DFT results

- bare (001) surface of the monoclinic polymorph of WO<sub>3</sub>, ordered monolayer of the sulfonic acid C18H38O3S (R-SO3H → RSO3* + H*, R = octadecyl, H* on a surface anion), surface density 3.69 molecules per nm², 2 in each cell: BEEF-vdW on rev-vdW-DF2 geometries (remark: this kind of calculation missed its lab check; such changes were mostly too negative) work function change upon coating (vacuum level shift, no band bending) 0.09 eV
- adsorbate-free Cu(100) surface, ordered monolayer of the carboxylic acid C9H18O2 (R-COOH → RCOO* + ½ H2, R = octyl), surface density 3.94 molecules per nm², 1 in each cell: r2SCAN+rVV10 on rev-vdW-DF2 geometries (remark: this kind of calculation missed its lab check; such changes were mostly too negative) ΔΦ -0.92 eV
- bare (001) surface of the monoclinic polymorph of HfO<sub>2</sub>, ordered monolayer of the thiol C12H10S (R-SH → RS* + H*, R = biphenyl-4-yl, H* on a surface anion), surface density 2.53 molecules per nm², 2 in each cell: rev-vdW-DF2 (remark: this kind of calculation missed its lab check; such changes were mostly too negative; includes a rearrangement of the surface) work function change upon coating (vacuum level shift, no band bending) -0.58 eV
- hydroxylated α-Al2O3(0001), with 15.3 bridging OH per nm², ordered monolayer of the aminosilane C6H17NSi (O-H* + R-SiMe2(NMe2) → O-SiMe2R* + HNMe2, R = ethyl), 2.04 molecules per nm², 2 per cell: optB88-vdW on rev-vdW-DF2 geometries (remark: this kind of calculation missed its lab check; such changes were mostly too negative) work function change upon coating (vacuum level shift, no band bending) 0.26 eV
- bare Au(111), ordered monolayer of the thiol C4H10S (R-SH → RS* + ½ H2, R = butyl), 4.58 molecules per nm², 1 per cell: rev-vdW-DF2 (remark: this kind of calculation missed its lab check; without the metal adatoms that real thiolates bind; such changes were mostly too negative; without the herringbone reconstruction) ΔΦ -1.49 eV
- adsorbate-free Mo(110) surface, ordered monolayer of the sulfonic acid C8H18O3S (R-SO3H → RSO3* + ½ H2, R = octyl), surface density 4.09 molecules per nm², 2 in each cell: BEEF-vdW on rev-vdW-DF2 geometries (remark: this kind of calculation missed its lab check; such changes were mostly too negative) ΔΦ -2.75 eV
- adsorbate-free Ru(0001) surface, ordered monolayer of the phosphonic acid C12H24F3O3P (R-PO(OH)2 → RPO3H* + ½ H2, R = 12,12,12-trifluorododecyl), surface density 3.17 molecules per nm², 1 in each cell: optB88-vdW on rev-vdW-DF2 geometries (remark: this kind of calculation missed its lab check; such changes were mostly too negative; noisy by about 0.05 eV) ΔΦ -1.54 eV
- adsorbate-free Co(0001) surface, ordered monolayer of the amine C4H11N (R-NH2 → RNH2*, R = butyl), surface density 3.81 molecules per nm², 1 in each cell: rev-vdW-DF2 (remark: this kind of calculation missed its lab check; such changes were mostly too negative) ΔΦ -2.58 eV
- unmodified Cu<sub>2</sub>O (111) surface, ordered monolayer of C6H6O (R-OH → RO* + H*, R = phenyl, H* on a surface anion), surface density 3.23 molecules per nm², 1 in each cell: BEEF-vdW on rev-vdW-DF2 geometries (remark: this kind of calculation missed its lab check; such changes were mostly too negative; a non-stoichiometric surface may be more stable; includes a rearrangement of the surface) work function change upon coating (vacuum level shift, no band bending) -0.06 eV
- bare anatase TiO2(101), ordered monolayer of the carboxylic acid C7H6O2 (R-COOH → RCOO* + H*, R = phenyl, H* on a surface anion), 5.17 molecules per nm², 2 per cell: r2SCAN+rVV10 on rev-vdW-DF2 geometries (remark: this kind of calculation missed its lab check; such changes were mostly too negative; protons moved, so the layer isn't quite the equation's product) work function change upon coating (vacuum level shift, no band bending) -2.15 eV
- adsorbate-free Ir(111) surface, ordered monolayer of the thiol C8H18S (R-SH → RS* + ½ H2, R = octyl), surface density 3.93 molecules per nm², 1 in each cell: BEEF-vdW on rev-vdW-DF2 geometries (remark: this kind of calculation missed its lab check; such changes were mostly too negative) ΔΦ -1.84 eV
- adsorbate-free W(110) surface, ordered monolayer of the amine C12H27N (R-NH2 → RNH2*, R = dodecyl), surface density 4.72 molecules per nm², 1 in each cell: r2SCAN+rVV10 on rev-vdW-DF2 geometries (remark: this kind of calculation missed its lab check; such changes were mostly too negative) ΔΦ -3.14 eV